Computed values

Crystal	Space group	System	Theory	Remark	Result
rhombohedral WNb₂HfC₃	R3m	-	r2SCAN meta-GGA	-	unit-cell parameter a 3.147 angstrom; c-axis lattice parameter 30.50 angstrom; density ρ 11.12 g/cc; average nearest-neighbor distance 2.189 angstrom; minimum distance from C to its nearest neighbors 2.110 angstrom; maximum distance from C to its first-shell neighbors 2.296 angstrom
trigonal AlGa₇S₈	P3m1	+2% biaxial strain parallel to (0001)	DFT-LDA	-	hole effective mass mh* harmonically averaged over directions 0.559 m₀
β-lithium orthotantalate	-	uniaxially strained by -3% along [100], zero transverse strain	r2SCAN meta-GGA	-	CBM effective mass 1.69 m₀
rhombohedral CaSrS₂O₈	R3̄	uniaxial strain ε = -1.6% along [0001]	r2SCAN meta-GGA	-	calculated direct gap Eg,dir 7.011 eV
trigonal Pd₂TiO₆	P3̄1m	-	GGA-PBEsol	-	mean atomic volume 10.3 Å^3/atom
monoclinic Ga₂AuAg₇Sb	Cm	-	DFT-LDA	doubtful: it includes the strain energy of another functional's geometry	E_form 0.01 eV/atom
orthorhombic carbon disulphide	Cmce	-	HSE06+BSE	-	binding energy Eb of the lowest-energy direct exciton 2.994 eV; EX (lowest bright state) 3.367 eV; energy at which optical absorption first reaches 10 per micrometre 3.334 eV
orthorhombic RuHf₁₁	Immm	-3.6% biaxial strain parallel to (010)	r2SCAN meta-GGA	-	unit-cell parameter a 4.604 angstrom; unit-cell parameter b 7.792 angstrom; c-axis lattice parameter 13.94 angstrom; density ρ 13.71 g/cc; average nearest-neighbor distance 2.862 angstrom; minimum distance from Ru to its nearest neighbors 2.717 angstrom